La11In6Si4 [I4/mmm]
functional: DFT-r2SCAN
net magnetization: 0.1 Bohr magnetons per atom